Computed values

[r2SCAN on HSE06 geometries] bixbyite In2O3 (Ia-3), vacancy of In next to a vacancy of O, charge 0, spin 1/2, on the In site with 6 O at a mean 2.19 Å, about C1 symmetry, nucleus: In with 6 O at 2.09 to 2.22 Å, 2.17 Å from the atom with the most spin (remark: this charge is never the stable one; the isotropic part lacks core polarization): isotropic hyperfine coupling constant a_iso for ¹¹⁵In = -110 MHz, axial hyperfine parameter b for indium-115 (with A∥ = a + 2b) = -3.17 MHz
[DD-PBE0 on HSE06 geometries] IGZO (InGaZnO4) (P2/m, No. 10), Vac_{In} defect, Ga and Zn ordered in rows, charge -1, spin 1, on the In site with 6 O at a mean 2.19 Å, about C2h symmetry, nucleus: In with 6 O at 2.09 to 2.26 Å, 2.23 Å from the atom with the most spin, mean of 4 alike (remark: this charge is never the stable one; the isotropic part lacks core polarization): isotropic hyperfine coupling constant a_iso for ¹¹⁵In = -38.8 MHz, axial hyperfine parameter b for indium-115 (with A∥ = a + 2b) = -1.07 MHz